DFT results

DFT-HSE06 run on barium silver oxide BaAgO₂ in P4/mmm finished: magnetic moment = 0.00 μB per atom
r²SCAN+rVV10 run on zirconium ruthenium fluoride ZrRuF₈ in Cmmm finished: magnetic moment = 0.00 μB per atom
DFT-r2SCAN run on Zr₂CaCN₂ in P3̄m1 finished: magnetic moment = 0.00 μB per atom
DFT-PBEsol run on TiTa3C in Pm finished: magnetic moment = 0.00 μB per atom
r²SCAN+rVV10 run on HgCu₄Si₂Te₇ in C2 finished: magnetic moment = 0.00 μB per atom
DFT-r2SCAN run on Be₃₆VTa₈Mg₂C₂₈ in P4/mmm finished: magnetic moment = 0.00 μB per atom
r²SCAN+U run on V4O4(PO4)F in P4/n finished: magnetic moment = 0.00 μB per atom
r²SCAN+U run on barium zinc cobalt oxide Ba₂ZnCoO₄ in P3₁21 finished: magnetic moment = 0.00 μB per atom